Computed values

compound; system; method; remark; result
clean vicinal Si(001)-2×1 with rebonded SB steps; reaction SiHCl3(g) → SiCl3* + H* (dissociative adsorption) at the two atoms of the upper terrace's last dimer (bare Si and bare Si), 4.73 nm² cell; transition-state theory on RPBE//r2SCAN+rVV10; "r2SCAN+rVV10 missed its lab check on barriers; the steps were kept buckled, though a level form with spins is lower in some methods"; "log10 of the reaction rate per free site in s⁻¹ from the gas at 1 Torr and 400 °C -3.3; log10 of the reaction rate per free site in s⁻¹ from the gas at 1 Torr and 600 °C -2.2; log10 of the reaction rate per free site in s⁻¹ from the gas at 1 Torr and 800 °C -1.5; log10 of the reaction rate per free site in s⁻¹ from the gas at 1 Torr and 1000 °C -0.9"
parallel bilayer of H-MoTe2 in AbA AbA stacking; at +4% biaxial strain, sites lettered from the bottom, anions in capitals; r2SCAN+rVV10; not checked against measurements; "total energy relative to the AbA BcB configuration 98.84 meV per unit cell; vertical distance between the nearest atomic planes of adjacent layers 4.262 Å"
MoO2Br2(g) + 3 H2(g) → Mo(s) + 2 HBr(g) + 2 H2O(g); -; r2SCAN+rVV10//rev-vdW-DF2; this method missed its lab check, putting depositions too far uphill; "electronic energy of reaction 0.46 eV; reaction free energy at 200 °C with each gas at 1 bar 0.65 eV; reaction free energy at 300 °C with each gas at 1 bar 0.61 eV; reaction free energy at 400 °C with each gas at 1 bar 0.59 eV"
wurtzite AlN with Mg on 12.5% of the cation sites and Sn on 12.5% of the cation sites; stress-free, one quasi-random Al36Mg6Sn6N48 cell; GGA-PBEsol; not checked against measurements; "unit-cell edge length a 3.193 Å; c 5.097 Å"